Calculated properties

compound, symmetry, case, method, remark, ΔH_f [eV/atom]
niobium vanadium oxide (NbV3O10), Pm, -, PBEsol, doubtful: it relaxed to a cell whose proportions differ from the given one's by over 8%, -2.40
WSnS2Se2, Cm, "2D form, 1L", LDA, doubtful: it includes the strain energy of another functional's geometry, -0.27
niobium rhenium selenide (Nb3ReSe8), Cm, -, rVV10, -, -0.70
CuAgCd4Ga2Se8, Pm, -, HSE06, -, -0.67
intermetallic ScZr2Au6, C2/m, -, HSE06, doubtful: it includes the strain energy of another functional's geometry, -0.65
ordered Al0.25Ga0.75O, C2, -, PBEsol, -, -1.83
CsK3V4N8, P-4m2, -, PBEsol, -, -0.84
Zn2HfGeO6, R3, -, r²SCAN, -, -2.25